r2SCAN predicts that V$_\text{O}$[0] in tetragonal barium manganese niobium oxide (Ba$_{2}$MnNbO$_{6}$) in I4/mmm, tetragonal has a change of the net moment by a vacancy of 0.56 μB.

r2SCAN+rVV10 predicts that hexagonal potassium strontium antimonide (KSrSb) in P6$_{3}$/mmc, hexagonal has an energy of formation of -1.0 eV/atom.